At the r²SCAN+rVV10 level, RbLaS₂(10-14)/Ge(100) shows a work per unit area to separate the interface into two free surfaces of 0.743 J m-2, a shortest interatomic distance across the interface of 2.39 Å and a dipole potential step across the interface of -1.66 eV.